{"formula": "KTe", "sg": "P63/mmc, no. 194", "case": "(11-20) face, slab thickness = 13.9 Å", "xc": "N12", "electron affinity [eV]": 2.75}
{"formula": "Al5Ni4Ru", "sg": "C2/m, no. 12", "case": "(110) face, slab thickness = 7.7 Å", "xc": "r2SCAN+rVV10", "density of states within about 0.2 eV of the Fermi energy [states/eV per atom]": 0.468}
{"formula": "PtTe6V2", "case": "two-dimensional (2D) nanosheet", "xc": "r2SCAN meta-GGA", "lattice parameter a [Å]": 3.701, "b [Å]": 19.86, "vertical distance between the top and bottom atoms [Å]": 3.684}
{"formula": "CdHRb2Sb", "sg": "P21/m, no. 11", "xc": "DFT (PBEsol)", "E_f [eV/atom]": -0.30}